Simulation summary

At the r²SCAN level, SiC in Pbca shows a bulk modulus of 212 GPa. Experiment gives SiC (phase not stated) a bulk modulus of 224 GPa.

At the r²SCAN+rVV10 level, Hg3In2Te2O12 in Pn-3 shows a magnetic moment of 0.0 μB/atom.

At the r²SCAN level, Li17Zn15N16 in Cmm2 shows a volume of 10 Å³/atom.

According to r²SCAN, Ir7Ga8 in Pm-3m has a magnetic moment of 0.0 μB/atom.

According to the study of a defect (r²SCAN, against HSE06's band edges), a hydrogen interstitial in CdBeTe2 in I-42d has a defect's formation energy in mid-gap, under the growth that favours it of 1.78 eV.

At the r²SCAN+rVV10 level, Sc3MgN in Pm-3m shows a density of 3.15 g/cm³, an energy above competing phases of -1 meV/atom, a cohesive energy of 4.77 eV/atom and a states at Fermi level of 0.78 per eV per atom.

According to HSE06, Na4CuSc2In3ZrS12 in C2/m has a computed band gap of 1.4 eV.

At the r²SCAN level, Sc5Hf3Hg3B12Bi in P3m1 shows a formation energy of -0.8 eV/atom.

According to r²SCAN, the (010) surface of Gd7HfV7SiO32 in Fmm2 has a surface energy of 0.7 J/m2.

According to PBEsol, Be2BPN4 in I-4 has a volume of 7 Å³/atom.

According to r²SCAN+rVV10, La32PdTe23 in I-4 (no spin) has a volume of 31 Å³/atom.

According to r²SCAN, Zn3W3O8 in P63mc has a formation energy of -1.8 eV/atom.

At the r²SCAN level, a Mg3InN(310) slab in Pm-3m shows a surface energy of 1.0 J/m2.

At the r²SCAN+U+rVV10 level, Cu4Al5Si4O18 in Pm shows a density of 3.96 g/cm³ and an energy above competing phases of 53 meV/atom.

According to r²SCAN, LaSbS3 in Pna21 has a magnetic moment of 0.0 μB/atom.

At the r²SCAN level, lead monoxide in Cmcm shows a formation energy of -1.2 eV/atom. Experimentally, PbO (phase not stated) has a formation enthalpy of -217.32 kJ/mol (298.15 K).